DFT results

| crystal | theory | shortest film–substrate distance [Å] | interface dipole [eV] |
|---|---|---|---|
| I4/mcm W5Si3(110) on Ibam Ba2ZnBi2(010) | r²SCAN+rVV10 | 2.92 | 2.00 |